DFT results

formula & space group & system & functional & remark & result \\
\hline
rhombohedral Cd6HgSe7 & R3m, rhombohedral & Zn_Cd center (site 4 of 6), 1/18 substitution & PBEsol & doubtful: it relaxed to a cell whose proportions differ from the given one's by over 8% & substitution energy -0.1 eV \\
UBiTe & P4/nmm & (100) surface, 6.5 Å film & vdW-DF2 & - & work function 4.5 eV \\
trigonal HfZrSbAs & P-3m1, trigonal & (11-20) facet, film thickness 9.7 Å & vdW-DF3-opt1 & doubtful: it includes the strain energy of another functional's geometry & surface energy 1.7 J/m² \\
tetragonal MgPt2Ga & I4/mmm, tetragonal & - & HSE06 & - & density of states within about 0.4 eV of the Fermi level 0.192 states/eV per atom \\